Calculated properties

formula & symmetry & system & theory & remark & result \\
\hline
Sc2V(11-20) surface & #187 & film 4.7 angstroms in thickness & DFT-PBEsol & - & calculated bandgap 0.00 eV \\
WMoSe3Te & #156 & Bi dopant on a W site (Bi(W)), substituted fraction x = 1/4 & optB88-vdW & doubtful: it includes the strain energy of another functional's geometry & ΔE_sub 3.70 eV \\
aluminum phosphide & #119 & As dopant on a P site (As(P)), (001)-oriented, in-plane biaxial strain of -0.8%, 1 of 27 sites doped & DFT-PBE & - & unit-cell edge length a 3.866 Å; lattice constant c 5.571 Å; mean distance between the dopant and its 4 nearest neighbours 2.442 Å; relative change in mean atomic volume 0.280 % \\
GaYO3 & R-3c & - & DFT-PBE & - & direction-averaged hole mass mh (harmonic mean) 1.182 m_e \\